Computed values

crystal & system & method & remark & segregation energy relative to the equivalent site in bulk NiSi (negative if bound), most stable site [eV] \\
\hline
Al_Si substitutional defect at the (110) twin boundary of MnP-type NiSi & GB solute coverage = 1.47 atoms nm⁻² & r2SCAN meta-GGA & not checked against measurements & -0.33 \\